First-principles data

At the ωB97X-D3(BJ) level, gaseous MnMe(CO)⁻ (quartet, anion of: carbonyl(methyl)manganese) shows a Hirshfeld charge on the Mn atom of -0.14 e, a Hirshfeld charge on the methyl ligand of -0.43 e, a Hirshfeld charge on the carbonyl ligand of -0.43 e, a Hirshfeld spin population on the Mn atom of 3.59, a Hirshfeld spin population on the methyl ligand of -0.02 and a Hirshfeld spin population on the carbonyl ligand of -0.57.

At the r²SCAN+rVV10 level, the antipolar Pbca polymorph of Hf0.5Zr0.5O2 co-substituted with yttrium (6.25% of metal sites) and scandium (6.25% of metal sites) and compensated by oxygen vacancies (3.12% of oxygen sites) (unstressed, disorder represented by a single Hf14Zr14Y2Sc2O62 quasirandom cell) shows a volume per cation site of 33.63 Å³.

At the ωB97M-V//r²SCAN+rVV10 level, the reaction OH* + aniline → NHPh* + H2O on β-Si3N4(0001) with 6.0 OH and 6.0 NH per nm² (1.50 nm² cell) (remark: not checked against measurements; the slab has a lower form) shows a reaction energy (from the separated reactants to the adsorbed products) of 0.19 eV, a reaction energy (from the separated reactants to the separated products) of 0.66 eV, a reaction energy (from the separated reactants to the separated products, with the surface annealed) of 0.30 eV and a desorption energy of the gaseous product of 0.47 eV.

According to rev-vdW-DF2, the sublimation 1/2 Cu2(C10H21N2O)2(s) → CuC10H21N2O(g) (C10H21N2O has SMILES CC(C)N=C([N-]C(C)C)OC(C)C) (molecular crystal, P21/c, Z = 4 (primitive cell), ordered model of the disordered structure) (remark: this method missed its lab check on differences between like compounds; this functional's sublimation energies depend on the pseudopotentials) has a static sublimation energy (no vibrations) of 301.9 kJ/mol and a sublimation enthalpy at 298 K (estimated as the static energy minus 2RT) of 296.9 kJ/mol.

According to HSE06 on r²SCAN geometries, a Ga atom (bonded to 4 O; 2.96 Å from the defect) at an O vacancy (charge 0; the missing O was bonded to 1 In and 2 Ga; nearest metals Ga at 1.6 Å, Ga at 1.7 Å, In at 2.0 Å, Ga at 3.0 Å and Ga at 3.3 Å) in amorphous oxide with a metal composition of In:Ga:Zn = 1:4:1 (remark: such values missed their lab check; a learned potential made the glass) has a quadrupole coupling C_Q of ⁷¹Ga of 13.4 MHz.

According to a collision-limit estimate on ωB97M(2)//PBE0-D3(BJ), the gas-phase reaction [SbF3]2 → 2 SbF3 (remark: not checked against measurements; the dimer is a loose pair) has a log10 of an upper bound on the high-pressure rate constant in s⁻¹ (200 °C) of 12.6.

At the r²SCAN+rVV10 level, the Ruddlesden–Popper (RP) compound Ca3Zr2O7 ((001) film at -2% biaxial strain, space group Cmc21) (remark: not checked against measurements) shows a share of O in the valence band edge of 0.95, a share of Zr in the conduction band edge of 0.77, a share of Ca in the conduction band edge of 0.15 and a share of O in the conduction band edge of 0.08.

At the ωB97X-D3(BJ) level, the reactant complex of the gas-phase ligand exchange Ga(CH3)3 + Zn(C2H5)2 → Ga(C2H5)(CH3)2 + Zn(C2H5)(CH3) (singlet) shows a Zn-C distance (bond that the reaction forms) of 2.81 Å and a Zn-C Mayer bond order (bond that the reaction forms) of 0.09.

At the DFT-HSE06 level, a Cd-for-Hf substitution (Cd_{Hf}) in monoclinic HfO2 (space group P2_1/c, No. 14) (spin-polarized, total moment 2 μB at charge state +2 and 1 μB at charge state +1) (remark: the same atoms are lower as another defect; the carrier changes its orbital on the way; the host also self-traps holes; from an extrapolated curve; such barriers missed their lab check, and real ones can be far lower) shows a classical capture barrier from the configuration-coordinate curves (hole capture at charge +1) of 0.16 eV and a Marcus capture barrier (hole capture at charge +1) of 0.16 eV.

According to HSE06 on r²SCAN geometries, a Ga atom (neighbours O at 1.85, 1.88, 1.92 and 2.02 Å; H at 1.85 Å; nearest metal Zn at 2.86 Å; 1.85 Å from the defect) at an O vacancy holding one H (charge 0; as H on metal; the missing O was bonded to 1 In, 1 Ga and 2 Zn; nearest metals Zn at 1.7 Å, Zn at 1.9 Å, Ga at 2.2 Å, In at 2.3 Å and Zn at 2.8 Å) in amorphous In-Ga-Zn oxide (In:Ga:Zn = 1:3:6) (remark: a learned potential made the glass; it may ionize in a larger cell; this form is never the stable one in HSE06) has a net s spin on the atom (in its PAW sphere) of 0.012 electrons, a net p spin on the atom (in its PAW sphere) of 0.019 electrons and a net d spin on the atom (in its PAW sphere) of 0.005 electrons.

At the r²SCAN molecular dynamics level, the recoil ejection of SiH2 from the surface of HCl-modified H:Si0.5Ge0.5(100)-(2×1) (0.8 added HCl/nm², originally one H per dimer atom) (single trajectory, recoil energy 6.202 eV, whole SiH2 group kicked along the outward surface normal, 2 Si–Si bonds to the surface, group's Si atom 1.84 Å below the topmost atom, 1.22 nm² cell, 0 K) shows a rise of the SiH2 (at 8.61 fs) of 0.53 Å, a rise of the SiH2 (at 18.56 fs) of 1.06 Å, a rise of the SiH2 (at 29.89 fs) of 1.52 Å, a rise of the SiH2 (at 48.21 fs) of 2.02 Å, a rise of the SiH2 (at 79.01 fs) of 2.53 Å and a rise of the SiH2 (at 114.21 fs) of 3.01 Å.

According to DD-RSH-CAM, Ge on Ti's site in anatase TiO2 (space group I41/amd) has a zero phonon line (electron capture at charge +1) of 3.24 eV, a relaxation energy (electron capture at charge +1) of 1.65 eV, a mean phonon energy (electron capture at charge +1) of 59 meV, a lower bound on the Huang Rhys factor (electron capture at charge +1) of 28.1, a classical barrier to nonradiative capture (electron capture at charge +1) of 0.38 eV and an emission peak if radiative (electron capture at charge +1) of 1.59 eV.

According to PBEsol + Kubo-Greenwood, random substitution of nitrogen by carbon in trigonal tantalum nitride (Ta2N) (space group P-3m1, No. 164) (concentration 9% on the nitrogen sublattice, 3.0 per 100 sites overall, frozen ions, orientationally averaged) (remark: not checked against measurements; the extrapolation to zero broadening is over 20% unsure; unreliable and perhaps mostly an artifact, as the method gives even the perfect crystal a sizable resistivity) has a residual resistivity of 2.9 μΩ cm and a residual resistivity per defect concentration of 0.96 μΩ cm per % of sites.

At the HISS level, a substitutional nitrogen impurity (N_O) in amorphous In-Ga-Zn-O of composition In:Ga:Zn = 2:2:1 (n-type limit (E_F at the CBM), chemical potentials set by ½N2 and ½O2, original first shell of the O site: Zn at 1.91 Å, In at 2.14, 2.18 and 2.25 Å) (remark: a learned potential made the glass; not checked against measurements, and a related check on crystals missed; one site in one model) shows a formation energy (charge +1) of 6.61 eV and a formation energy (charge -1) of 4.40 eV.

At the DFT-r2SCAN level, aluminum in place of an ruthenium atom in amorphous Ru50Ta50 (averaged over the different sites) (remark: a learned potential made the glass) shows a Bader charge of Al of 1.53 e, a Bader volume of Al of 7.2 Å³, a magnetic moment of Al of 0.0 μB and a distance from Al to its nearest atom of 2.49 Å.

At the DFT-r2SCAN level, an In atom (bonded to 5 O; 1.91 Å from the defect) at an O vacancy (charge +2; the missing O was bonded to 1 In and 2 Ga; nearest metals In at 1.9 Å, Ga at 2.0 Å, Ga at 2.1 Å, In at 3.3 Å and In at 3.4 Å) in a-InGaO (In:Ga = 1:2) (remark: not checked against measurements; a learned potential made the glass; includes a lasting rearrangement of the glass; without the cell's charged background, about 0.2 eV higher per unit of positive charge; with the core hole its sign may differ) shows an initial-state In 1s binding-energy shift (relative to its element's mean in the defect-free film) of 0.35 eV and an initial-state In 1s binding-energy shift (relative to the same atom without the defect) of 0.41 eV.

At the transition-state theory on rev-vdW-DF2//r²SCAN+rVV10 (no better than guessing on published processes) level, the initial uptake of SiH2I2 after the inhibitor (dimethylamino)trimethylsilane (100 Pa; a full layer wherever it stays) on bare Cu(111) surface versus a methylated amorphous SiO2 surface used to model SiOCH, with 2.8 Si-CH3 and 1.4 OH per nm² (partial pressure of the precursor: 10 Pa) (remark: this method missed its lab check on sticking probabilities; first steps on ideal surfaces, not a film's selectivity; one patch of a glass that a learned potential made; the slab may have a lower form; this approach missed its lab check on selectivity; uptake on Cu(111) may be too high; uptake on SiOCH may be too low) shows a log10 of the uptake rate on Cu(111) over that on SiOCH (250 °C) of 14.0, a log10 of the uptake rate on Cu(111) over that on SiOCH (400 °C) of 12.0 and a log10 of the uptake rate on Cu(111) over that on SiOCH (550 °C) of 10.6.

At the transition-state theory on optB88-vdW//r²SCAN+rVV10 level, HfCl4 adsorbed on a full inhibitor layer of 2,2,6,6-tetramethyl-3,5-heptanedione (enol) (bound by Hthd → C11H19O2* + ½ H2; 1.9 per nm²) on bare Ru(0001) (1.57 nm² cell) (remark: not checked against measurements; with estimated vibrations) shows a Arrhenius activation energy of molecular desorption (250 °C) of 0.52 eV, a log10 of the rate constant of molecular desorption in s⁻¹ (150 °C) of 10.3, a log10 of the rate constant of molecular desorption in s⁻¹ (250 °C) of 11.5 and a log10 of the rate constant of molecular desorption in s⁻¹ (350 °C) of 12.3.

At the B2GP-PLYP-D3(BJ)//ωB97X-D3(BJ) level, the gas-phase dissociative ionization e⁻ + Zr(iPr)(OMe)3 → Zr(iPr)(OMe)2 + OCH3⁺ (rearranged) + 2 e⁻ (remark: not checked against measurements) shows a thermochemical threshold energy at 0 K of 12.34 eV.

According to r²SCAN+rVV10, a single O adatom on Cu(111) (remark: this method missed its lab check on barriers) has a hopping diffusion barrier in the easiest direction of 0.399 eV.

At the r²SCAN+rVV10 on rescaled r²SCAN geometries level, B at an interstitial site (B_{i}) in cubic Mo (space group Im-3m, No. 229) (lowest-energy site, B coordinated by 6 Mo, relative to α-rhombohedral B) (remark: the same calculation in r2SCAN missed its lab check on heats of solution) shows a solution energy (without zero-point energy) of 1.76 eV.

According to r²SCAN-D4//ωB97X-D3(BJ), an intermediate of the gas-phase ligand exchange IrCp(CO)2 + AlCl3 → IrCl(CO)2 + AlCpCl2 (singlet state, old and new bonds both present) (remark: not checked against measurements) has an enthalpy at 298 K relative to the separated reactants of -26.4 kJ/mol.

According to CCSD(T)//ωB97X-D3(BJ), the gas-phase dissociative ionization e⁻ + Nb(O)Me → NbO⁺ + CH3 + 2 e⁻ (remark: not checked against measurements; some of this molecule's thresholds have a large triples correction) has a thermochemical threshold energy at 0 K of 9.73 eV.

According to HSE06 on r²SCAN geometries, a Zn atom (bonded to 5 O; to 4 O without the defect; 2.44 Å from the defect) at interstitial H (charge -1; as a hydroxyl; nearest metals Ga at 2.2 Å, Ga at 2.4 Å, Zn at 2.4 Å, Zn at 2.6 Å and Zn at 2.7 Å) in amorphous Ga-Zn oxide (Ga:Zn = 1:1) (remark: such values missed their lab check; a learned potential made the glass; metals trap two of the electrons, and in HSE06 such forms are almost never as stable as charge +1; includes a lasting rearrangement of the glass) has a quadrupole coupling C_Q of ⁶⁷Zn of 18.7 MHz.